Calculated properties

transition-state theory on rev-vdW-DF2//r²SCAN+rVV10 (no better than guessing on published processes) run on bare Ru(0001) versus amorphous Si3N4 with 4.3 NH2 and 4.3 NH per nm², initial uptake of bis(ethylcyclopentadienyl)ruthenium after the inhibitor trimethylamine (100 Pa; a layer with a one-molecule gap in each cell wherever it stays), precursor at 10 Pa (remark: this method missed its lab check on sticking probabilities; first steps on ideal surfaces, not a film's selectivity; one patch of a glass that a learned potential made; the slab has a lower form; this approach missed its lab check on selectivity; uptake on Ru(0001) may be too high; uptake on Si3N4 is rough) finished: log10 of the uptake rate ratio of Ru(0001) to Si₃N₄ at 150 °C = 24.2, log10 of the uptake rate ratio of Ru(0001) to Si₃N₄ at 250 °C = 20.3, log10 of the uptake rate ratio of Ru(0001) to Si₃N₄ at 350 °C = 17.1